Computed values

Compound, Space group, Method, Result
K2TaBiO6, Fm-3m, DD-RSH-CAM, calculated lowest direct band-gap energy E_dir 3.386 eV
BaMg2Cu, R3m, DFT (PBEsol), ρ × λ (directional average) 15.13 10⁻¹⁶ Ω m²; resistivity–mean free path product in the basal plane 12.61 10⁻¹⁶ Ω m²; c-axis resistivity–mean free path product 25.21 10⁻¹⁶ Ω m²; ν_H 0.311; longitudinal wave velocity of the polycrystalline aggregate 3.389 km/s; polycrystalline transverse sound velocity 1.773 km/s